Simulation summary

1. Mg4Pd3 (space group R-3, #148), neutral missing magnesium atom (v(Mg)) (next to 7 Mg and 7 Pd), in the magnesium-rich limit, using a cell of 28 atoms: SOGGA (remark: doubtful: a label or description may not fit the structure that was computed) formation energy E_f 0.2 eV